Computed values

Within DD-RSH-CAM, Ta on Hf's site in 1T-HfS2 (space group P-3m1) (remark: a charge may not be stable; this method missed its lab check on levels) is found to have a ZPL position for hole capture by a center of charge 0 of 1.59 eV, a relaxation energy for hole capture in charge state 0 of 0.32 eV, an average phonon energy for hole capture in charge state 0 of 34 meV, a lower bound to the Huang-Rhys S factor for hole capture at a centre in charge state 0 of 9.4, a classical activation barrier to radiationless hole capture at a centre of charge 0 of 1.24 eV and a photoluminescence peak energy for radiative recombination of a valence-band hole with the defect in charge state 0 of 1.27 eV.